First-principles data

We ran AM05 on neutral Vac_V in divanadium hydride (V2H) in I4_1/amd (H-rich case, periodic cell with 24 atoms) (remark: doubtful: it includes the strain energy of another functional's geometry) and found that its formation energy E_f is 2.6 eV.